r2SCAN+rVV10 run on regular arsenic-arsenic bond near the interface of Al2O3 with the arsenic-terminated (001) face of In0.5Ga0.5As, 1.2 Å into the In0.5Ga0.5As from interface 1, the upper As-terminated (001) face of In0.5Ga0.5As against Al2O3, total charge 0, reaction: among the atoms of As-As + HCl, a step that breaks As-As and As-H and forms As-As and As-H (remark: one path at one site in one model; not checked against measurements) finished: ΔE_IS vs. neutral site + HCl(g) = -1.14 eV, energy of the final state with respect to the neutral site plus free HCl = -1.91 eV